First-principles data

* Pt3Ag7, (110) film, approximately 9 Å thick, {111} in cubic notation, with gold replacing the outermost silver: r2SCAN electronic density of states near the Fermi level (within about 0.2 eV) 0.498 states/eV per atom
* CaAg2Ge2(100) in I4/mmm, film 8.6 angstroms in thickness: LDA (remark: doubtful) electronic density of states near the Fermi level (within about 0.2 eV) 0.448 states/eV per atom